Simulation summary

1. CoMn2N2 (#139): r2SCAN bulk modulus B0 145 GPa
2. BaPdIn (#198): r2SCAN Ba 5p orbital occupancy per atom 6.0, occupied Ba 5p band center relative to the Fermi level -14.08 eV, Pd 4d orbital occupancy per atom 9.5, occupied Pd 4d band center relative to the Fermi level -2.91 eV, In 5s orbital occupancy per atom 1.5, occupied In 5s band center relative to the Fermi level -5.34 eV